DFT results

- brookite (TiO$_{2}$), substitutional Cl impurity at the O site, Wyckoff position 8c at (0.18, 0.51, 0.35): r²SCAN with HSE06 band edges (remark: further charges may be stable) unpaired electron number in the q = +1 state 0.00, unpaired electron number in the q = 0 state 1